Simulation summary

Q: What does r2SCAN on PBEsol geometries give for a random distribution of Hf on the Cu sublattice of Cu (space group Fm3̄m) (12.0 per 100 lattice sites)?
A: The approximate Cu share of the projected DOS at the Fermi level is 71 % and the approximate Hf share of the projected DOS at the Fermi level is 29 %.

Q: What does r2SCAN on PBEsol geometries give for a random distribution of Br on the Ru sublattice of Ru (space group P6₃/mmc) (6.2 per 100 lattice sites)?
A: The approximate Ru share of the projected DOS at the Fermi level is 98 % and the approximate Br share of the projected DOS at the Fermi level is 2 %.